DFT results

CuCdAlTe3 (space group Cm), Hg substituting for Cu, 1 in 6 | r2SCAN (remark: doubtful) | ΔE_sub 1.09 eV
Ga3Al3As5Sb (space group Pm), neutral As vacancy (site 2 of 5), 24-atom cell, from the pure elements | HSE06 (remark: doubtful: it includes the strain energy of another functional's geometry) | E_f 3.56 eV
MgZnPt3Si (space group R3m) | vdW-DF3-opt2 | calculated bandgap energy 0.00 eV
Ir₃MoZr₄ (space group I4/mmm), Co atom occupying an Ir lattice site (Co_Ir) (site 2 of 2), 1 of 12 replaced | r2SCAN | cell parameter a 4.683 Å | c 12.99 Å | mean dopant–neighbour distance over the 8 closest atoms 2.834 Å | ΔV_atom/V_atom -0.190 %
HfZr2TaSe8 (space group C2/m), Cl substituting for Se (site 4 of 4), 1 in 16 | mBEEF (remark: doubtful: it includes the strain energy of another functional's geometry) | ΔE_sub -0.64 eV
ordered GaP₀.₂As₀.₄Sb₀.₄ (100) surface (space group I4̄m2), t_film = 6.2 Å | HSE06 | calculated direct band gap 0.903 eV
Y4Mn3Re3Ni2Si8 (space group I-42m) | PBEsol | N(E) within ~0.4 eV of E_F 0.678 states/eV per atom | spin polarization P close to the Fermi level 5.60 % | maximum local spin moment 2.401 μ_B | energy of mixing ΔE_mix (reference states: Y₂Mn₃NiSi₄ and Y₂Re₃NiSi₄, both in space group P4̄m2) 9.205 meV/atom
MgScCu2 (space group P63/mmc), (10-10) surface, 11.4 Å film | PBEsol | specific surface energy 1.74 J m⁻²
Zn₅Sr₂Ge₃ (space group Cmm2) | PBEsol | N(E) within ~0.4 eV of E_F 0.261 states/eV per atom
Ag3Al (space group C2/m), (100) surface, 10.0 Å film | HSE06 | calculated bandgap energy 0.00 eV
CoIr₄ (110) surface (space group I4/m), t_film = 8.4 Å | r2SCAN (remark: doubtful: it includes the strain energy of another functional's geometry) | specific surface energy 3.21 J m⁻²
ScSbS₃ (space group P2₁/m) | EV93 | calculated bandgap energy 0.90 eV
ordered In₀.₇₅Ga₀.₂₅Se₀.₇₅S₀.₂₅ (space group Pmc2₁), two-dimensional crystal, 2L | HSE06+D3 | cleavage energy E_cl 0.19 J m⁻²
V₂Ti, (110) surface slab, t ≈ 9 Å, outermost Ti atoms replaced with Sc | MS-PBEl | N(E) within ~0.2 eV of E_F 1.512 states/eV per atom
ordered In₀.₂Ga₀.₂Al₀.₆Sb (010) surface (space group Imm2), t_film = 6.6 Å | LDA (remark: doubtful: it includes the strain energy of another functional's geometry) | specific surface energy 0.68 J m⁻²
In4GaP4Sb (space group Imm2), (100) surface, 6.3 Å film | PBEsol (remark: doubtful) | WF 4.60 eV
CrCoAs₂ (100) surface (space group Pmn2₁), t_film = 10.4 Å | r2SCAN | N(E) within ~0.2 eV of E_F 0.469 states/eV per atom | spin polarization P close to the Fermi level 18.95 % | maximum local spin moment 3.390 μ_B
Sn₂NiAuBa (100) surface (space group P4/nmm), t_film = 7.0 Å | SCAN+rVV10 | N(E) within ~0.2 eV of E_F 0.595 states/eV per atom
Cs4Zn3CdAs4 (space group I-42m) | PBEsol | transverse elastic wave velocity in the polycrystal 1.609 km s⁻¹ | Θ_D (elastic) 173.5 K
Pb₂Pd, (100) surface slab, slab thickness of about 14 Å | LDA | WF 4.09 eV
Zr4SnC2Se (space group P-6m2), neutral Se-on-C antisite, 32-atom cell, from the pure elements | PBEsol | E_f 1.14 eV
ordered In₁.₅Ga₀.₅NAs (space group Amm2), neutral In vacancy (V_In) (site 1 of 2), 32-atom supercell, elemental reference states | PET-OMat-S (machine-learned potential) | E_f 2.54 eV
IrRuZrSc (space group F4̄3m) | HSE06 | calculated bandgap energy 0.00 eV
ZrTiI4 (space group Cm), sheet, 1 layer | HSE06+D3 | calculated direct band gap 0.564 eV